Calculated properties

Task: estimate the rev-vdW-DF2 result for PtP₂SnSe₆ (C2) (uniaxial strain ε = -1% along [001]).
Answer: average electron effective mass 0.54 m₀